compound; system; functional; remark; Bader charge of the reacting H atom at the transition state [e]; Bader charge of the reacting Si atom at the transition state [e]
OH-covered a-SiO₂ with 4.1 OH sites per nm²; reaction O-H* + SiMe(OMe)3 → O-SiMe(OMe)2* + MeOH (first ligand exchange), 1.45 nm² supercell; r²SCAN+rVV10; "one patch of a glass that a learned potential made; charges from the smooth valence density"; 0.68; 3.09